Computed values

crystal  space group  system  theory  remark  result
Zr3Te  P4/mmm  (110) surface, 10.5 Å film  HSE06  doubtful: it includes the strain energy of another functional's geometry  surface energy γ 1.40 J m⁻²
Mg5Rh4In intermetallic  P4/mmm, #123  (110) face, 4.4 Å slab  PBEsol  -  surface energy γ 1.42 J m⁻²
MoMn2B4  Immm  (100) surface, 4.5 Å film  HSE06  doubtful: it includes the strain energy of another functional's geometry  surface energy γ 2.91 J m⁻²
YFe3Ni2 intermetallic  P6/mmm, #191  neutral Y on the Fe site, supercell of 36 atoms  r2SCAN+rVV10  -  density of electronic states g(E) within roughly 0.4 eV on either side of the Fermi level 0.774 states/eV per atom; degree of spin polarisation around EF -53.96 %; net μ_spin per cell 47.57 Bohr magnetons; maximum local spin moment 2.853 Bohr magnetons
YSi2TaO8  I-4m2, #119  -  MACE-MPA-0 (machine-learned potential)  -  E_form -3.11 eV atom⁻¹
potassium tetrachloroaurate  P2_1/c, #14  Mg on the Au site (site 1 of 2), 1 out of 4  BLYP  -  net μ_spin per cell 1 Bohr magnetons; maximum local spin moment 0.443 Bohr magnetons
B2 ruthenium aluminide  -  Re on the Al site, 1 out of 16  HSE06  -  substitutional energy 0.29 eV
Mg6Te5Se  C2/m  -  r2SCAN  -  B0 52 GPa
Mg2RuPt9 intermetallic  P4/mmm, #123  Au on the Pt site (site 3 of 4), 1 out of 18  PBEsol  -  density of electronic states g(E) within roughly 0.4 eV on either side of the Fermi level 0.947 states/eV per atom
silver(III) oxide  Fdd2, #43  Ir on the Ag site, 1 out of 12  PBEsol  -  substitutional energy -1.53 eV
SnSiGe2  Pmc21  In substituting for Sn (site 2 of 2), 1 in 8  HSE06  -  calculated HOMO-LUMO gap 0.000 eV
SmAuBi2 intermetallic  P4/nmm, #129  -  PBEsol  -  atomic volume 26.1 A^3/atom